Computed values

amorphous SiO2 with one OH group to six Si (modelled as Si36O75H6), reaction Si-OH + H2O → Si-OH + H2O of one molecule with one Si-OH bond, at one 1.62 Å bond picked for a low transition state, with the attacked Si bonded to 4 O, and the leaving O to 1 H and 1 Si at an angle of 114° to the bond; r2SCAN+rVV10 (remark: the glass is a bond-switching model); ZPE correction to the energy of the reactant complex (relative to the isolated molecule and pristine glass) 0.11 eV
EtCp adsorbed on Mo(110); rev-vdW-DF2 (remark: this method missed its lab check); formation energy referenced to gas-phase CH4 and H2 4.51 eV
gaseous SiCl(OSiH3)⁺, doublet, cation of: chloro(siloxo)silicon; ωB97X-D3(BJ); zero-point vibrational energy 0.873 eV; ω_min (harmonic) 24 cm^-1; highest harmonic vibrational frequency 2347 cm^-1
pair of neutral Cs and Pt atoms in vacuum, lowest state found, referenced to the free atoms; scalar-relativistic CCSD(T) (remark: not checked against measurements; less sure, as one determinant describes the pair poorly); pair interaction energy at an interatomic distance of 0.8 Å 888.7 eV; pair interaction energy at an interatomic distance of 0.9 Å 555.5 eV
dried amorphous SiO2 surface with strained, exposed Si and a free OH density of 1.4 nm⁻², C atom (bonded to 3 H and N; one of 4 alike) of intact adsorbed SiMe2(NMe2)2, surface coverage 0.69 nm⁻²; HSE06 ΔSCF on r2SCAN+rVV10 geometries (remark: not checked against measurements; one small patch, and a learned potential made the glass; the surface is metastable, as it has a lower form); C 1s XPS chemical shift vs. C bonded to 3 H and one N in gas-phase BDMADMS 0.89 eV
the gas-phase ion-pair formation e⁻ + SnCl(NH2)3 → SnCl(NH2)2⁺ + NH2⁻ + e⁻; r2SCAN-D4//ωB97X-D3(BJ) (remark: not checked against measurements); thermochemical onset at 0 K 9.71 eV
reaction Ru(C2H5)Cp(CO)2(g) + 16/3 O3(g) → Ru(s) + 9 CO2(g) + 5 H2(g); optB88-vdW//rev-vdW-DF2 (remark: this method missed its lab check, putting depositions too far uphill); electronic energy of reaction -39.54 eV; Gibbs reaction energy at 200 °C, all gases at 1 bar each -44.59 eV; Gibbs reaction energy at 300 °C, all gases at 1 bar each -45.51 eV; Gibbs reaction energy at 400 °C, all gases at 1 bar each -46.43 eV
monoclinic hafnium(IV) oxide (P2_1/c), Nb replacing Hf (Nb(Hf)), charge state +1, free-carrier scattering neglected, directionally averaged; PBEsol (partly with r2SCAN force constants) + T-matrix and Boltzmann transport (remark: the same calculation in r2SCAN missed its lab check on dopants that give free carriers; the defect's scattering is probably a little low; the host's anharmonic force constants fit less well than usual); defect density required to reduce the lattice thermal conductivity by 10% at 300 K 2.4e+20 per cm³
planar-constrained hexagonal h-AlN with 33.3% of the cations replaced by Mg and 16.7% by V, no applied stress, one SQS realization with cell contents Al24Mg16V8N48; PBEsol (remark: not checked against measurements); unit-cell parameter a 3.401 Å; c lattice parameter 4.170 Å
gaseous (1,3-cyclohexadiene)(methylcyclopentadienyl)iridium (Ir(MeCp)(chd)), C atom (bonded to H, 2 C and Ir; C-C 1.43 to 1.44 Å, C-Ir 2.11 Å; one of 2 alike), one molecule in free space; PBEsol ΔSCF on r2SCAN+rVV10 geometries (remark: its lab check passed, but lacked some of these elements); C 1s BE (vs. E_vac, one-point calibration to experiment) 290.06 eV; E_B(C 1s) − E_B(C 1s of C bonded to 4 H in gas-phase CH4) -0.78 eV
(0001)-oriented wurtzite AlN between short-circuited titanium-terminated TiN(111) electrodes, 16 cation monolayers, single-domain state, abrupt contacts to rs-TiN strained onto the film; PBEsol on r2SCAN+rVV10 geometries (remark: not checked against measurements; sensitive to spin); E_⊥ in the film (normal to the film plane, negative if opposing P) 0.7 MV/cm
a-SiCN:H with 21 at.% H (modeled as Si46N32C26H28), one Cl2 molecule, static, min.-energy site, 1 cell, d(center–nearest atom) = 2.6 Å in pristine glass, min. contact d(Cl···H) = 2.38 Å; r2SCAN+rVV10 (remark: the glass is a bond-switching model; for the intact gas, which may also react with the glass); highest harmonic vibrational wavenumber of the guest in the rigid glass 400 cm^-1; guest harm. vib. freq. (2nd highest, glass fixed) 170 cm^-1; harmonic wavenumber ν̃ of the 3rd highest guest mode in a rigid glass matrix 150 cm^-1; 4th highest harmonic normal-mode frequency of the gas species with the glass network fixed 100 cm^-1; 5th highest harmonic normal-mode frequency of the gas species with the glass network fixed 80 cm^-1; 6th highest harmonic normal-mode frequency of the gas species with the glass network fixed 60 cm^-1
ZnO (P63mc) with Lu on 2.78% of the Zn sites (1.2×10²¹ cm⁻³), periodic array of neutral dopants, at the undoped r2SCAN lattice, no spin-orbit coupling; r2SCAN (remark: the same calculation in HSE06 missed its lab check); BM shift (undoped host, RBA, same electron density n) 1.353 eV; electron effective mass from the plasma frequency (undoped host, rigid bands, same n) 0.470 m_0; unscreened plasma frequency ħω_p (rigid-band model of the undoped host, same electron density) 1.86 eV
SiC (carborundum) (P6_3mc), stacking fault denoted (5,2) in Zhdanov's notation, lying in the (0001) plane, 4H polytype, Zhdanov notation read towards the Si face; LDA on r2SCAN geometries (remark: not checked against measurements); planar fault energy 13.0 mJ/m²
Rh(111) surface, no adsorbates or surface termination groups, reaction N2H4 → NHNH2* + H* (dissociative adsorption), 0.99 nm² surface cell; transition-state theory on RPBE//r2SCAN+rVV10 (remark: r2SCAN+rVV10 missed its lab check on barriers; its electronic state is in doubt; r2SCAN+rVV10's magnetism here may be an artefact); log10 k (s⁻¹) for barrier crossing from the adsorbed state, 100 °C 3.8; log10 k (s⁻¹) for barrier crossing from the adsorbed state, 200 °C 5.7; log10 k (s⁻¹) for barrier crossing from the adsorbed state, 300 °C 7.0; log10 k (s⁻¹) for barrier crossing from the adsorbed state, 400 °C 7.9
corundum (aluminum(III) oxide), As replacing O (As(O)), charge 0, spin 1/2, about C2 symmetry, nucleus: Al with 5 O at 1.78 to 2.18 Å, 2.28 Å from the atom with the most spin, mean of 2 alike; HSE06 (remark: the isotropic part lacks core polarization); smallest-magnitude principal value of the ²⁷Al hyperfine tensor 62.7 MHz; ²⁷Al principal hyperfine constant A_ii (middle in magnitude) 62.9 MHz; largest-magnitude principal component of A(²⁷Al) 82.9 MHz
β-trisilicon tetranitride (P6_3/m), Ti replacing Si (Ti(Si)), net spin moment: 0 μB for charge 0, 1 μB for charge -1; r2SCAN + one-dimensional multiphonon theory with HSE06 coupling (remark: such values missed their lab check badly, and real capture can be far faster); direct multiphonon electron capture cross-section at 300 K, charge state 0 3.9e-17 cm²
Al0.25Ga0.75N(0001)–Al2O3 interface structure, O atom (bonded to 3 Al at 1.82 to 1.91 Å; 5.2 Å from the defect's centre; 1.4 Å into the amorphous Al2O3 from the interface at the N face (000-1) of Al0.25Ga0.75N) at an O vacancy (charge +2; 2.9 Å into the amorphous Al2O3 from the interface at the N face (000-1) of Al0.25Ga0.75N) in a stack; HSE06 ΔSCF (remark: atoms' shifts narrowly missed their lab check; one small model of the interface; the glass has partly ordered; includes a wider rearrangement of the stack; atoms move off their sites); change in the same atom's O 1s binding energy on introducing the defect 2.90 eV
gas-phase dissociation WO2(OMe) → WO(OMe) + O; ωB97M-V//ωB97X-D3(BJ) (remark: not checked against measurements); dissociation energy at 0 K 7.14 eV
gaseous InFBr2⁺, doublet, cation of: dibromofluoroindium; ωB97X-D3(BJ); harm. freq. (mode 1/6, ascending) 69 cm^-1; harm. freq. (mode 2/6, ascending) 100 cm^-1; harm. freq. (mode 3/6, ascending) 121 cm^-1; harm. freq. (mode 4/6, ascending) 190 cm^-1; harm. freq. (mode 5/6, ascending) 277 cm^-1; harm. freq. (mode 6/6, ascending) 697 cm^-1
gas-phase reaction Ba(NEt2)2 → BaH(NEt2) + EtN=CHMe; PBE0-D3(BJ) (remark: not checked against measurements; the saddle lies below the separated products); enthalpy of activation at 298 K (one step) 94.9 kJ/mol; ΔS^‡ for one step at 298 K, 1 bar -8 J/(mol K)
gas-phase dissociative ionization e⁻ + BeMe2 → BeMe + CH3⁺ + 2 e⁻; PBE0-D3(BJ)//ωB97X-D3(BJ) (remark: not checked against measurements); thermochemical onset at 0 K 13.84 eV
interstitial O near the interface of SiO2 on Si3N4, 1.9 Å into the amorphous SiO2 from interface 1, bonded to 2 Si at charge +2, bonded to 2 Si at charge -2; HSE06 (remark: one site in one model; the defect moves or rebonds away from this site); total spin magnetization in charge state 0 0.00 μB; O–Si bond length, the shortest bond of the O atom, in charge state 0 1.631 Å; IAO atomic charge of O for the defect in charge state 0 -0.92 e
oxygen interstitial defect in amorphous In-Ga-Zn oxide of metal composition In:Ga:Zn = 2:1:2, at a site where it rests at charge 0 as a peroxide ion, with O bonded to Ga at 1.88 Å, Zn at 2.01 Å, and O bonded to In at 2.12 Å, Zn at 2.16 Å, In at 2.50 Å, Fermi level at the conduction band minimum, against ½O2; HISS (remark: a learned potential made the glass; not checked against measurements, and a related check on crystals missed; one site in one model); formation energy of the defect in the 0 charge state 0.88 eV; formation energy of the defect in the -2 charge state -1.44 eV